* tetragonal Fe6PtNi intermetallic (P4/mmm, tetragonal), -0.75% uniaxial strain along [110]: DFT (PBEsol) cell parameter a 3.891 Å, c-axis length 6.228 Å, ρ 10.37 g/cm³, average nearest-neighbour interatomic distance 2.467 Å, min. Ni–1NN distance 2.442 Å, longest center-to-vertex distance in the Ni coordination polyhedron 2.442 Å
* cubic LiHg intermetallic (Pm-3m, cubic), on the lattice of LiMg: DFT (PBEsol) bulk modulus B_0 19 GPa
* cubic LiIrAl2 intermetallic (Fm-3m, cubic): DFT (PBE) minimum optical phonon frequency ω_min at the Γ point (imaginary modes negative) 201.1 1/cm
* orthorhombic Cs2TeSe2 (Cmc21, orthorhombic): DFT (PBE) m_e* 0.53 m₀